First-principles data

Task: estimate the DFT-PBEsol result for cubic Cd4S3O [Pm-3m, cubic].
Answer: arithmetic mean of the Voigt and Reuss shear moduli 39.22 GPa, VRH Young's modulus 103.0 GPa, maximum zone-centre vibrational frequency of the computational cell 287.0 1/cm, VRH Poisson's ratio 0.313, aggregate compressional wave velocity V_P 4.725 km s⁻¹ and polycrystalline transverse sound velocity 2.467 km s⁻¹

Q: What does DFT-PBEsol give for vacancy-ordered double perovskite Cs2SnCl6?
A: The arithmetic mean of the Voigt and Reuss shear moduli is 6.03 GPa, the VRH Young's modulus is 15.26 GPa, the C11 is 17.03 GPa, the C12 is 7.76 GPa, the C44 is 7.19 GPa and the VRH Poisson's ratio is 0.266.

Task: estimate the DFT-PBE result for Pb4Te3S [Pm-3m].
Answer: arithmetic mean of the Voigt and Reuss shear moduli 24.43 GPa, VRH Young's modulus 61.17 GPa, VRH Poisson's ratio 0.252, aggregate compressional wave velocity V_P 3.097 km s⁻¹, polycrystalline transverse sound velocity 1.783 km s⁻¹ and elastic-constant Debye temperature T_D 182.7 K

Task: estimate the PET-OMAD-S (machine-learned potential) result for cubic AgAu3 [Pm-3m, cubic].
Answer: arithmetic mean of the Voigt and Reuss shear moduli 28.39 GPa, VRH Young's modulus 79.97 GPa and enthalpy of mixing ΔH_mix with respect to pure Fm-3m silver and Fm-3m gold -42.84 meV atom⁻¹

Q: What does DFT-PBEsol give for rhombohedral ordered K2Se0.5Te0.5 [R-3m, rhombohedral]?
A: The arithmetic mean of the Voigt and Reuss shear moduli is 7.65 GPa, the VRH Young's modulus is 19.81 GPa, the C11 is 25.67 GPa, the C12 is 11.15 GPa and the C13 is 11.33 GPa.

Q: What does PET-MAD-S 1.6 (machine-learned potential) give for monoclinic AlIn2Ga3P6 [Cm, monoclinic]?
A: The arithmetic mean of the Voigt and Reuss shear moduli is 41.51 GPa, the VRH Young's modulus is 104.8 GPa, the maximum zone-centre vibrational frequency of the computational cell is 417.4 1/cm and the E_mix (ref. InGaP2 and AlGaP2, both Cm) is 11.48 meV atom⁻¹.

Task: estimate the PET-OMat-S (machine-learned potential) result for L10 PdAu.
Answer: arithmetic mean of the Voigt and Reuss shear moduli 27.82 GPa, VRH Young's modulus 78.59 GPa, enthalpy of mixing ΔH_mix with respect to pure Fm-3m palladium and Fm-3m gold -97.68 meV atom⁻¹, VRH Poisson's ratio 0.412, aggregate compressional wave velocity V_P 3.499 km s⁻¹ and polycrystalline transverse sound velocity 1.352 km s⁻¹

Q: What does DFT-PBE give for cubic CaSn3Se4 [Pm-3m, cubic]?
A: The arithmetic mean of the Voigt and Reuss shear moduli is 27.98 GPa, the VRH Young's modulus is 70.62 GPa, the C11 is 119.3 GPa, the C12 is 14.54 GPa and the C44 is 17.87 GPa.

Task: estimate the DFT-PBEsol result for Y3LuO6 [R3].
Answer: arithmetic mean of the Voigt and Reuss shear moduli 66.47 GPa, VRH Young's modulus 173.8 GPa, maximum zone-centre vibrational frequency of the computational cell 585.8 1/cm, E_mix (ref. Y2O3 and Lu2O3, both R-3c) 0.357 meV atom⁻¹, VRH Poisson's ratio 0.307 and aggregate compressional wave velocity V_P 6.132 km s⁻¹

Task: estimate the DFT-PBE result for trigonal B6N3As2P [P31m, trigonal].
Answer: arithmetic mean of the Voigt and Reuss shear moduli 133.5 GPa, VRH Young's modulus 324.8 GPa, maximum zone-centre vibrational frequency of the computational cell 945.3 1/cm, E_mix (ref. B2NP and B2NAs, both P3m1) 0.258 meV atom⁻¹, VRH Poisson's ratio 0.217 and calculated Vickers hardness (empirical relation) 20.15 GPa

Task: estimate the PET-OMat-S (machine-learned potential) result for monoclinic MnFe2CoNi2 [P2/m, monoclinic].
Answer: arithmetic mean of the Voigt and Reuss shear moduli 62.23 GPa and VRH Young's modulus 165.6 GPa

Task: estimate the DFT-PBEsol result for AlIn3PAs3 [Amm2].
Answer: arithmetic mean of the Voigt and Reuss shear moduli 30.77 GPa, VRH Young's modulus 79.27 GPa, E_mix (ref. In4PAs3 and Al4PAs3, both Amm2) 9.063 meV atom⁻¹, VRH Poisson's ratio 0.288, calculated Vickers hardness (empirical relation) 4.647 GPa and aggregate compressional wave velocity V_P 4.551 km s⁻¹

Q: What does MACE-MPA-0 (machine-learned potential) give for rhombohedral ScAlO3 [R3c, rhombohedral]?
A: The arithmetic mean of the Voigt and Reuss shear moduli is 102.8 GPa, the VRH Young's modulus is 259.0 GPa, the maximum zone-centre vibrational frequency of the computational cell is 693.8 1/cm, the E_mix (ref. Sc2O3 and Al2O3, both R-3c) is 28.95 meV atom⁻¹, the VRH Poisson's ratio is 0.260 and the aggregate compressional wave velocity V_P is 8.927 km s⁻¹.
Experiment gives ScAlO3 (Pnma) a longitudinal speed of sound of 9.25 km/s (polycrystal, bulk density 4.15 g/cm3). Experiment gives ScAlO3 (perovskite, Pnma) a shear modulus of 140 GPa (isotropic aggregate value).

Q: What does SevenNet-l3i5 (machine-learned potential) give for rhombohedral HgZnSeTe [R3m, rhombohedral]?
A: The arithmetic mean of the Voigt and Reuss shear moduli is 15.13 GPa, the VRH Young's modulus is 40.45 GPa, the C11 is 66.45 GPa, the C12 is 32.01 GPa, the C13 is 25.75 GPa and the C33 is 72.19 GPa.

Task: estimate the DFT-r2SCAN result for ilmenite NiTiO3 [R-3].
Answer: arithmetic mean of the Voigt and Reuss shear moduli 91.41 GPa, VRH Young's modulus 238.5 GPa, C11 353.2 GPa, C12 177.2 GPa, C13 126.1 GPa and C33 287.3 GPa

Q: What does DFT-r2SCAN give for zinc-blende Sn0.5Si0.5?
A: The arithmetic mean of the Voigt and Reuss shear moduli is 41.77 GPa, the VRH Young's modulus is 103.0 GPa, the enthalpy of mixing ΔH_mix with respect to pure Fd-3m silicon and Fd-3m tin is 161.1 meV atom⁻¹, the VRH Poisson's ratio is 0.233, the aggregate compressional wave velocity V_P is 5.193 km s⁻¹ and the polycrystalline transverse sound velocity is 3.063 km s⁻¹.

Task: estimate the PET-OMAD-S+D3(BJ) (machine-learned potential) result for InSbSeTe2 [R3m].
Answer: arithmetic mean of the Voigt and Reuss shear moduli 18.82 GPa, VRH Young's modulus 49.81 GPa, C11 77.32 GPa, C12 33.49 GPa, C13 37.33 GPa and C33 55.98 GPa

Task: estimate the EAM (force field) result for tetragonal TiMoFe2 [P4/mmm, tetragonal].
Answer: arithmetic mean of the Voigt and Reuss shear moduli 75.59 GPa, VRH Young's modulus 196.9 GPa, C11 240.7 GPa, C12 134.9 GPa, C13 130.7 GPa and C33 222.3 GPa

Task: estimate the PET-MAD-S 1.6 (machine-learned potential) result for monoclinic In3Ga2AsSb4 [Cm, monoclinic].
Answer: arithmetic mean of the Voigt and Reuss shear moduli 24.63 GPa, VRH Young's modulus 62.72 GPa and maximum zone-centre vibrational frequency of the computational cell 220.0 1/cm

Q: What does MACE-MPA-0 (machine-learned potential) give for orthorhombic Al2GaN3 [Cmc21, orthorhombic]?
A: The arithmetic mean of the Voigt and Reuss shear moduli is 107.0 GPa, the VRH Young's modulus is 266.4 GPa, the E_mix (ref. AlN and GaN, both P63mc) is 2.651 meV atom⁻¹, the VRH Poisson's ratio is 0.245, the calculated Vickers hardness (empirical relation) is 16.15 GPa and the aggregate compressional wave velocity V_P is 8.723 km s⁻¹.

Q: What does GFN1-xTB (tight binding) give for tetragonal ordered Sn0.25Si0.25Ge0.5 [P-4m2, tetragonal]?
A: The arithmetic mean of the Voigt and Reuss shear moduli is 27.38 GPa, the VRH Young's modulus is 72.95 GPa, the E_mix (ref. SiGe and SnGe, both F-43m) is -32.07 meV atom⁻¹, the VRH Poisson's ratio is 0.332, the aggregate compressional wave velocity V_P is 4.764 km s⁻¹ and the polycrystalline transverse sound velocity is 2.387 km s⁻¹.

Task: estimate the MACE-MPA-0+D3(BJ) (machine-learned potential) result for trigonal InGa3Se2S2 [P3m1, trigonal].
Answer: arithmetic mean of the Voigt and Reuss shear moduli 22.68 GPa, VRH Young's modulus 56.26 GPa, C11 85.44 GPa, C12 26.31 GPa, C13 10.46 GPa and C33 65.76 GPa

Task: estimate the PET-OMAD-S (machine-learned potential) result for monoclinic Pb3Cd2Te5 [C2/m, monoclinic].
Answer: arithmetic mean of the Voigt and Reuss shear moduli 18.58 GPa, VRH Young's modulus 48.93 GPa, VRH Poisson's ratio 0.317, aggregate compressional wave velocity V_P 2.933 km s⁻¹, polycrystalline transverse sound velocity 1.520 km s⁻¹ and elastic-constant Debye temperature T_D 161.8 K

Q: What does PET-OMat-S+D3(BJ) (machine-learned potential) give for trigonal In3Ga3Sb5P [P31m, trigonal]?
A: The arithmetic mean of the Voigt and Reuss shear moduli is 25.04 GPa, the VRH Young's modulus is 63.88 GPa, the maximum zone-centre vibrational frequency of the computational cell is 328.5 1/cm and the E_mix (ref. InGaSb2 and InGaP2, both P3m1) is -5.571 meV atom⁻¹.